Computed values

| formula | space group | method | result |
|---|---|---|---|
| TiSrF6 | R-3m | r²SCAN | mass density 4.01 g/cm^3; ΔE vs. competing phases -72 meV/atom; cohesion energy 5.40 eV atom⁻¹ |
| NaHg4SbTe3 | P-43m | r²SCAN | bulk modulus K 37 GPa |
| Cu2Mn | P-3m1 | r²SCAN | formation enthalpy 0.04 eV atom⁻¹ |
| PtPdY4 | Pmc2_1 | r²SCAN | formation enthalpy -0.81 eV atom⁻¹ |